DFT results

Within ωB97X-D3(BJ), gaseous FeBr2(CO)4⁺ (doublet, cation of: dibromotetracarbonyliron) is found to have a Fe–Br distance (center to ligand) of 2.405 angstrom, a center-to-ligand d_min(Fe–C) of 1.862 angstrom, a longest Fe–C distance from the central atom to a ligand of 1.905 angstrom, a Br–Fe–Br interatomic angle of 70 degrees, a Br-Fe-C bond angle (min.) of 87 degrees and a largest angle subtended at Fe by Br and C of 167 degrees.